Compound	Space group	System	Theory	Remark	E_surf [J/m2]
ordered Hf0.75Zr0.25N(01-18) slab	R-3m, rhombohedral	-	DFT (r2SCAN)	-	1.63
LaCuSe2(11-1) slab	P2_1/c, monoclinic	-	DFT (r2SCAN)	-	0.40
LaSiO	P4/nmm	(100) surface	DFT (r2SCAN)	perhaps lowered by a distortion	0.13
HfZr2O(210) slab	Pnna, orthorhombic	-	r2SCAN+rVV10	-	2.09
TaNi3	Pmmn	(102) surface, no spin	r2SCAN+rVV10	-	3.05
Mg4TeSe3	R-3m	(01-15) surface	r2SCAN+rVV10	-	0.52
Ag2CuSnS4(103) slab	I-42m, tetragonal	-	r2SCAN+rVV10	perhaps lowered by a distortion	0.63
Ba3ZnB5O10(PO4)	Pmn2_1, orthorhombic	(102) facet	DFT (r2SCAN)	perhaps lowered by a distortion	0.91
Cd3BeTe4(110) slab	P-43m, cubic	-	DFT (r2SCAN)	-	0.28
TiPt2Cu(101) slab	P4/mmm, tetragonal	-	r2SCAN+rVV10	-	2.08
RhBe16Sn15As32(010) slab	P2, monoclinic	-	DFT (r2SCAN)	-	0.98
L12 VRh3(111) slab	-	-	DFT (r2SCAN)	-	2.47
rock-salt SnTe	Fm-3m	(111) surface	DFT (r2SCAN)	-	0.23
Sc2CoZn(103) slab	P4/mmm, tetragonal	-	DFT (r2SCAN)	-	1.63
BaBi2O6	P-31m	(0001) surface	DFT (r2SCAN)	perhaps lowered by a distortion	1.48
LaCu5Sn	Pnma	(010) surface	DFT (r2SCAN)	-	1.24
PdSc4O8	Cmmm	(130) surface	r2SCAN+U+rVV10	perhaps lowered by a distortion	0.38
CuGa8(BF4)7F4(-111) slab	P1, triclinic	-	DFT (r2SCAN)	perhaps lowered by a distortion	0.10
SrPrScO4(110) slab	P2_12_12_1, orthorhombic	-	DFT (r2SCAN)	-	1.13
CuHgTe2(116) slab	I-42d, tetragonal	-	r2SCAN+rVV10	-	0.41
HfTeSe	P3m1	(10-13) surface	r2SCAN+D4	-	0.41
HfTi3O8	P-1	(010) surface	r2SCAN+rVV10	-	1.27
Ag2HgGeTe2Se2(20-1) slab	C2, monoclinic	-	r2SCAN+rVV10	perhaps lowered by a distortion	0.39
HfGe2O6(100) slab	C2/c, monoclinic	-	DFT (r2SCAN)	-	0.89
CuPd5Te8(311) slab	F-43m, cubic	-	DFT (r2SCAN)	-	0.45
CuNbO3	C2/m	(010) surface	DFT (r2SCAN)	-	0.81
B82-Zr2Al(0001) slab	-	-	r2SCAN+rVV10	-	2.14
lithium niobate-type ZnGeO3(11-26) slab	-	-	DFT (r2SCAN)	may be polar	1.32
spinel MgGa2O4(311) slab	Fd-3m, cubic	-	DFT (r2SCAN)	may be polar	1.66
AgIn3Sb2Te2	P-4m2	(001) surface	r2SCAN+rVV10	-	0.29
Cu2ScO4(10-1) slab	C2/c, monoclinic	-	DFT (r2SCAN)	-	1.62
ReO3-type AlF3(210) slab	-	-	DFT (r2SCAN)	-	0.98